First-principles data

r²SCAN ΔSCF on r²SCAN+rVV10 geometries gives a surface Zr atom (bonded to 6 O, and to S of the adsorbate; 1.6 Å below the adsorbate-free surface's top heavy atom) beside intact adsorbed MeSH on OH-terminated m-ZrO₂(1̄11) (4.5 bridging OH nm⁻²) (θ = 0.75 nm⁻²) (remark: its lab check passed, but had no case like this; at best metastable, as a reacted form is lower; less sure for a transition metal in a compound) a core-level Zr 3d5/2 binding-energy shift (relative to the substrate's own line) of -0.28 eV, an initial-state part of the Zr 3d5/2 shift (relative to the substrate's own line) of -0.34 eV and a final-state (screening) part of the Zr 3d5/2 shift (relative to the substrate's own line) of 0.06 eV.